{"formula": "ScZr4In5", "sg": "P4/mmm", "case": "V(In)^{0} (site 2 of 3), 40 atoms/cell", "xc": "r2SCAN meta-GGA", "mean outward relaxation of the nearest neighbours around the defect [Å]": -0.040, "maximum host-atom displacement Δr_max [Å]": 0.114}
{"formula": "(11-20)-oriented Nb4V2Mo3 surface", "sg": "P-3m1", "case": "slab thickness = 9.0 Å", "xc": "vdW-DF-cx", "remark": "doubtful", "density of states within about 0.2 eV of the Fermi energy [states/eV per atom]": 1.107}
{"formula": "Hf4CuGa", "sg": "P4/mcc", "xc": "HSE12s", "density of states within about 0.4 eV of the Fermi energy [states/eV per atom]": 0.884}
{"formula": "Sr2Pd2Au2As2BiSb", "sg": "Imma", "xc": "HSEsol", "density of states within about 0.4 eV of the Fermi energy [states/eV per atom]": 0.330, "excess enthalpy over a mechanical mixture of P4/nmm SrPdAuAsSb and P4/nmm SrPdAuAsBi [meV/atom]": -4.331}
{"formula": "beta-MoB2", "sg": "R-3m", "case": "V substituting for Mo, 1 in 8", "xc": "r2SCAN meta-GGA", "ΔE_sub [eV]": -0.68}
{"formula": "(001)-oriented GdRuO4 surface", "sg": "P21/c", "case": "slab thickness = 10.8 Å", "xc": "DFT (PBEsol)", "remark": "not the ground state; doubtful", "mean nearest-neighbour (NN) spacing [Å]": 1.955, "slab thickness between the outermost nuclei [Å]": 10.08, "minimum nearest-neighbour distance [Å]": 1.814}
{"formula": "TaCuAl6", "sg": "P4/mmm", "case": "V(Cu)^{0}, 32-site supercell, all Δμ = 0 relative to the elemental phases", "xc": "r2SCAN+SOC", "E_form [eV]": 1.10}
{"formula": "Mo3Zn2N", "sg": "P4132", "xc": "SevenNet-0+D3(BJ) (machine-learned potential)", "remark": "without LO-TO splitting", "highest phonon wavenumber at q = 0 (without LO–TO splitting) [cm-1]": 570}
{"formula": "(110)-oriented Y2Ni3 surface", "sg": "Cmce", "case": "slab thickness = 8.8 Å", "xc": "PET-OMat-S (machine-learned potential)", "surface energy σ [J m⁻²]": 1.35}
{"formula": "(100)-oriented ordered Ba0.5Sr0.5MgBi2 surface", "sg": "I4mm", "case": "slab thickness = 6.9 Å", "xc": "DFT (PBEsol)", "mean nearest-neighbour (NN) spacing [Å]": 3.098, "slab thickness between the outermost nuclei [Å]": 5.094, "minimum nearest-neighbour distance [Å]": 2.787}
{"formula": "La8Sn5P", "sg": "I-4", "xc": "r2SCAN+SOC", "density of states within about 0.4 eV of the Fermi energy [states/eV per atom]": 0.658}
{"formula": "Sc4SbTe3", "sg": "C2/m", "case": "Se(Te) (site 1 of 2), 1/18 substitution", "xc": "r2SCAN meta-GGA", "ΔE_sub [eV]": -0.68}